{"compound": "In3IrSr", "space_group": "#62", "method": "r2SCAN meta-GGA", "mean Sr Bader volume [Å³]": 20.7, "mean Ir Bader volume [Å³]": 26.2, "mean In Bader volume [Å³]": 25.5}
{"compound": "NbVO4", "space_group": "P21/c", "method": "r2SCAN+U", "mean Nb Bader volume [Å³]": 9.1, "mean V Bader volume [Å³]": 7.7, "mean O Bader volume [Å³]": 12.1}
{"compound": "La3Ru", "space_group": "Cmcm", "method": "r2SCAN meta-GGA", "mean La Bader volume [Å³]": 31.9, "mean Ru Bader volume [Å³]": 30.9}
{"compound": "Al2SnCl8 (tin(II) tetrachloroaluminate)", "space_group": "#15", "method": "r2SCAN+rVV10", "mean Al Bader volume [Å³]": 4.5, "mean Sn Bader volume [Å³]": 21.9, "mean Cl Bader volume [Å³]": 33.1}